{"compound": "fluorinated m-HfO₂(1̄11) at a coverage of 18.3 F atoms nm⁻²", "system": "surface F atom (bonded to 2 Hf; 0.4 Å below the adsorbate-free surface's top heavy atom; one of 2 alike) beside adsorbed atomic O, coverage 0.76 per nm²", "method": "PBEsol ΔSCF on r2SCAN+rVV10 geometries", "remark": "its lab check passed, but had no case like this; the surface is metastable, as it has a lower form; a bond of the surface opens", "core-level F 1s binding energy (from the vacuum level of the adsorbate-free surface, calibrated to one measured line) [eV]": 691.98}